Simulation summary

compound & space group & system & functional & remark & top optical phonon [cm⁻¹] \\
\hline
Pt-Au compound PtAu$_{2}$ & C2/m & - & PBEsol & without LO-TO splitting & 168 \\
magnesium telluride MgTe & P4$_{2}$/mnm & - & r2SCAN & without LO-TO splitting & 277 \\
indium gallium scandium nitride InGa$_{5}$ScN$_{7}$ & R3m & - & PBEsol & without LO-TO splitting & 711 \\
Sc-Ti-Mn compound ScTiMn$_{4}$ & F$\bar{4}$3m & ε$_{biax}$ = -2% in the (111) plane & PET-OMat-S (machine-learned potential) & without LO-TO splitting & 361 \\